Simulation summary

HfTaO3N [P2_1, No. 4] | DFT (r2SCAN) | c_V(298 K) 0.258 kJ/(kg K)
CsAlF4·2H2O [C2/c, No. 15] | DFT (r2SCAN) | c_V(298 K) 0.666 kJ/(kg K)